DFT results

| Compound | System | Functional | Remark | Result |
|---|---|---|---|---|
| ruthenium–indium neutral-atom pair in isolation | lowest state found, head-on (180° c.m. scattering), c.m. energies | scalar-relativistic MP2 | not checked against measurements; less sure, as one determinant describes the pair poorly | distance of closest approach (at 10 eV) 1.691 Å; distance of closest approach (at 30 eV) 1.474 Å |
| indium–tantalum neutral-atom pair in isolation | lowest state found, head-on (180° c.m. scattering), c.m. energies | scalar-relativistic ωB97M-V | not checked against measurements; lacks spin-orbit coupling, which matters here | distance of closest approach (at 1 eV) 2.199 Å; distance of closest approach (at 3 eV) 2.051 Å; distance of closest approach (at 10 eV) 1.802 Å; distance of closest approach (at 30 eV) 1.533 Å; distance of closest approach (at 100 eV) 1.232 Å |
| rhodium–mercury neutral-atom pair in isolation | lowest state found, head-on (180° c.m. scattering), c.m. energies | scalar-relativistic PBE0 | not checked against measurements | distance of closest approach (at 1 eV) 2.151 Å; distance of closest approach (at 3 eV) 2.004 Å; distance of closest approach (at 10 eV) 1.772 Å; distance of closest approach (at 30 eV) 1.527 Å; distance of closest approach (at 100 eV) 1.243 Å; distance of closest approach (at 300 eV) 0.988 Å |
| an isolated pair of neutral Sc and Re atoms | lowest electronic state found, head-on collision, by centre-of-mass energy | scalar-relativistic LDA | not checked against measurements | distance of closest approach (at 300 eV) 0.836 Å; distance of closest approach (at 1000 eV) 0.619 Å; distance of closest approach (at 3000 eV) 0.4419 Å |
| chromium–barium neutral-atom pair in isolation | lowest state found, head-on (180° c.m. scattering), c.m. energies | scalar-relativistic Hartree-Fock | not checked against measurements | distance of closest approach (at 1000 eV) 0.619 Å; distance of closest approach (at 3000 eV) 0.4427 Å |
| vanadium–cesium neutral-atom pair in isolation | lowest state found, head-on (180° c.m. scattering), c.m. energies | scalar-relativistic CCSD(T) | not checked against measurements | distance of closest approach (at 100 eV) 1.143 Å; distance of closest approach (at 300 eV) 0.876 Å; distance of closest approach (at 1000 eV) 0.618 Å; distance of closest approach (at 3000 eV) 0.4374 Å |
| carbon–neon neutral-atom pair in isolation | lowest state found, head-on (180° c.m. scattering), c.m. energies | scalar-relativistic LDA | not checked against measurements | distance of closest approach (at 1 eV) 1.504 Å; distance of closest approach (at 3 eV) 1.268 Å; distance of closest approach (at 10 eV) 1.005 Å; distance of closest approach (at 30 eV) 0.796 Å; distance of closest approach (at 100 eV) 0.591 Å; distance of closest approach (at 300 eV) 0.4181 Å |
| isolated system of two neutral strontium atoms | lowest state found, head-on (180° c.m. scattering), c.m. energies | scalar-relativistic CCSD(T) | not checked against measurements | distance of closest approach (at 1 eV) 3.286 Å; distance of closest approach (at 3 eV) 2.641 Å; distance of closest approach (at 10 eV) 1.974 Å; distance of closest approach (at 30 eV) 1.578 Å; distance of closest approach (at 100 eV) 1.208 Å; distance of closest approach (at 300 eV) 0.908 Å |
| zirconium–lead neutral-atom pair in isolation | lowest state found, head-on (180° c.m. scattering), c.m. energies | scalar-relativistic Hartree-Fock | not checked against measurements | distance of closest approach (at 300 eV) 0.995 Å; distance of closest approach (at 1000 eV) 0.742 Å; distance of closest approach (at 3000 eV) 0.538 Å |
| an isolated pair of neutral Ba and Hf atoms | lowest electronic state found, head-on collision, by centre-of-mass energy | scalar-relativistic PBE0 | not checked against measurements; lacks spin-orbit coupling, which matters here | distance of closest approach (at 1 eV) 2.258 Å; distance of closest approach (at 3 eV) 2.094 Å; distance of closest approach (at 10 eV) 1.847 Å; distance of closest approach (at 30 eV) 1.578 Å; distance of closest approach (at 100 eV) 1.274 Å; distance of closest approach (at 300 eV) 1.006 Å |
| nitrogen–lead neutral-atom pair in isolation | lowest state found, head-on (180° c.m. scattering), c.m. energies | scalar-relativistic Hartree-Fock | not checked against measurements; lacks spin-orbit coupling, which matters here | distance of closest approach (at 1 eV) 1.865 Å; distance of closest approach (at 3 eV) 1.671 Å; distance of closest approach (at 10 eV) 1.434 Å; distance of closest approach (at 30 eV) 1.205 Å; distance of closest approach (at 100 eV) 0.937 Å; distance of closest approach (at 300 eV) 0.704 Å |
| nitrogen–scandium neutral-atom pair in isolation | lowest state found, head-on (180° c.m. scattering), c.m. energies | scalar-relativistic ωB97M-V | not checked against measurements | distance of closest approach (at 1 eV) 1.256 Å; distance of closest approach (at 3 eV) 1.203 Å; distance of closest approach (at 10 eV) 1.084 Å; distance of closest approach (at 30 eV) 0.925 Å; distance of closest approach (at 100 eV) 0.729 Å; distance of closest approach (at 1000 eV) 0.3416 Å |